Simulation summary

Q: What does PBE give for BiLiO₆Ti₂ (P4/mmm) (remark: doubtful)?
A: The reciprocal of the direction-averaged inverse hole effective mass is 1.493 m_e.

Task: estimate the PBEsol result for Li₃SSbTe₃ (R3m) (remark: doubtful: the gap is so narrow that the bands may be inverted).
Answer: reciprocal of the direction-averaged inverse hole effective mass 0.799 m_e

Q: What does r²SCAN give for N₂OSi₂ (Imm2) (remark: doubtful)?
A: The reciprocal of the direction-averaged inverse hole effective mass is 2.224 m_e.

Task: estimate the PBEsol result for O₆Pb₂ScV (Amm2).
Answer: reciprocal of the direction-averaged inverse hole effective mass 0.458 m_e

Experimentally, MoSe2 (phase not stated) has a hole mass of 0.75 m_e (monolayer, spin-resolved, heavier of two spin-split valence bands).
Task: estimate the GLLB-SC result for 3R-MoSe₂.
Answer: reciprocal of the direction-averaged inverse hole effective mass 0.991 m_e

Q: What does rSCAN give for perovskite F₃KZn (Pm3̄m) (uniaxial strain ε = +1% along [001]) (remark: doubtful)?
A: The reciprocal of the direction-averaged inverse hole effective mass is 1.135 m_e.

Q: What does LDA give for GeBiSb3S7 (P3m1)?
A: The reciprocal of the direction-averaged inverse hole effective mass is 0.333 m_e.

Q: What does PW91 give for LaYO3 (C2/m) (-3% biaxial strain in the (001) plane, other dimensions held)?
A: The reciprocal of the direction-averaged inverse hole effective mass is 1.931 m_e.